Calculations on zincblende cadmium(II) telluride (F-43m, No. 216) with r2SCAN meta-GGA yield a high-frequency relative permittivity of 7.49. In the lab, it shows an electronic permittivity of 7.1 (zincblende, 300 K).